DFT results

zinc-blende AlAs (F-43m), Sn on Al's site, charge +1 | r2SCAN (remark: such values missed their lab check; one k-point can split like atoms by about 0.3 eV) | initial-state As 3d binding-energy shift from the perfect crystal (mean over 4 atoms 2.6 Å from the defect's centre): 0.76 eV